Crystal  Space group  Case  expt.  Functional  Remark  Result
Pb$_{2}$CaSb$_{2}$  R$\bar{3}$m, No. 166  -  -  r2SCAN+rVV10  -  volume 32.7 Å³/atom
SnIn$_{2}$ZnN$_{4}$  I$\bar{4}$2m, No. 121  -  -  r2SCAN  -  volume 14.5 Å³/atom
ordered Mg$_{0.5}$Cd$_{0.5}$SiP$_{2}$  I$\bar{4}$, No. 82  -  -  HSE06  -  calculated energy gap 2.12 eV
AgLi$_{2}$Sb  F$\bar{4}$3m, No. 216  -  -  HSE06  -  calculated energy gap 0.84 eV
NaCl-type sodium hydride  -  -  -  HSE06  -  calculated smallest direct band-gap energy E$_{g}$,dir 5.84 eV
ordered W$_{0.25}$Mo$_{0.75}$Se$_{2}$  P$\bar{6}$m2, No. 187  -  -  r2SCAN+rVV10  -  B$_{0}$ 51 GPa
Fe3Ga2  R-3m  double counting: fixed, bands: pbesol, kelvin: 600  -  PBEsol+DMFT at 600 K with a fixed double counting  -  DMFT magnetic-ion character of the band-edge states (lesser of the two edge values, 0 if there is no gap or a broad band defines it) 0.00 %
B20 cobalt monogermanide  P2$_{1}$3, No. 198  -  -  r2SCAN  -  ΔH$_{f}$ -0.02 eV per atom
CoZn$_{4}$O$_{5}$  P3m1, No. 156  -  -  r2SCAN+U  -  ρ 5.61 g/cm^3; energy above the lowest-energy combination of other phases 2 meV/atom
cesium tellurate  Pnma, No. 62  -  -  r2SCAN  -  B$_{0}$ 21 GPa
VB$_{2}$O$_{4}$  C2/c, No. 15  -  -  the RPA on the spins' coupling (on r2SCAN+U's orbitals)  -  FM stabilisation energy in the random-phase approximation (RPA) -270 meV per magnetic atom
Re$_{3}$NbTa$_{4}$  Pmmm, No. 47  -  -  the RPA on the bulk modulus (on r2SCAN's orbitals)  -  B$_{0}$ (RPA) 270.5 GPa
orthorhombic lanthanum scandate  Pnma, No. 62  -  -  G0W0@r2SCAN (with r2SCAN's spin-orbit coupling added)  -  calculated lowest direct G₀W₀ quasiparticle gap including SOC 6.97 eV; calculated energy of the minimum direct gap above E$_{g}$ in G₀W₀ with SO coupling 0.00 eV
Mo$_{3}$Ni$_{2}$O$_{8}$  P6$_{3}$mc, No. 186  -  -  r2SCAN+U  the magnetic order is undecided  net spin moment 0.31 μB/atom
K$_{2}$Al$_{2}$O$_{7}$H$_{6}$  Aea2, No. 41  -  -  r2SCAN  -  B$_{0}$ 34 GPa
CuMg2GaS4  I-42m  -  -  HSE06  -  calculated energy gap 2.96 eV
ZnSrAsF  P4/nmm, No. 129  -  -  r2SCAN+rVV10  -  B$_{0}$ 63 GPa
ilmenite-type manganese metastannate  -  -  -  the RPA on formation and cohesion (on r2SCAN's orbitals)  -  RPA cohesive energy 4.60 eV per atom
delafossite copper scandium oxide  R$\bar{3}$m, No. 166  -  -  r2SCANh  -  net spin moment 0.00 μB/atom
W$_{4}$Gd$_{2}$O$_{15}$  P2$_{1}$/c, No. 14  -  -  r2SCAN+U  -  B$_{0}$ 48 GPa
Al$_{3}$FeNa$_{4}$O$_{8}$  P1, No. 1  -  -  r2SCAN  -  B$_{0}$ 85 GPa
AuPd(02$\bar{2}$1) surface  R$\bar{3}$m, No. 166  -  -  r2SCAN  -  workfunction 5.21 eV
C6H14N4  P21/c  -  -  r2SCAN+rVV10  -  ρ 1.32 g/cm^3; energy above the lowest-energy combination of other phases 86 meV/atom; cohesion energy 4.27 eV per atom
antifluorite sodium telluride  -  -  -  r2SCAN+rVV10  -  net spin moment 0.00 μB/atom
Ta$_{2}$BC  Pmmn, No. 59  -  -  r2SCAN  -  volume 11.2 Å³/atom
dichromium boride  I4/mcm, No. 140  -  band gap 0 eV (tetragonal, metallic, no gap)  r2SCAN+DMFT at 600 K with a fixed double counting, paramagnetic  -  paramagnetic DMFT band gap 0.0 eV; DFT+DMFT mass enhancement factor 1.25; instantaneous local moment from dynamical mean-field theory 1.884 Bohr magnetons
NiNb  R$\bar{3}$m, No. 166  -  -  r2SCAN  -  B$_{0}$ 208 GPa
MnCrTi  Amm2, No. 38  -  -  r2SCAN  -  ΔH$_{f}$ -0.01 eV per atom
HCl  Cmc21  -  -  HSE06  -  calculated energy gap 7.27 eV
NaCl-type scandium bismuthide  -  -  -  r2SCAN+rVV10  -  ρ 7.88 g/cm^3; cohesion energy 4.24 eV per atom; electronic density of states at the Fermi level N(E$_{F}$) 0.155 per eV per atom
orthorhombic distrontium silicide  Pnma, No. 62  -  -  G0W0@r2SCAN (with r2SCAN's spin-orbit coupling added)  -  calculated lowest direct G₀W₀ quasiparticle gap including SOC 0.91 eV; calculated energy of the minimum direct gap above E$_{g}$ in G₀W₀ with SO coupling 0.00 eV
Ga$_{2}$GeTe  I$\bar{4}$2d, No. 122  -  -  r2SCAN+rVV10  -  α$_{V}$/3 at room temperature (r2SCAN, full QHA) 8.3 ppm/K; proportion of the positive part of the thermal expansion coefficient α at room temperature cancelled by phonons with Grüneisen parameter γ < 0, from the r2SCAN functional 9 %